Computed values

Crystal, Theory, Remark, "E_f(q = 0) (W-rich, Y from hcp Y, H from H2 gas) [eV]", "E_f(q = 0) (S-rich, Y from hcp Y, H from H2 gas) [eV]"
Y on W's site beside an adatom of H in free-standing monolayer 2H-WS2, rev-vdW-DF2, "the same atoms are lower as another defect; a lower bound, as the guest's own compounds aren't counted; not checked against measurements", 1.14, -1.35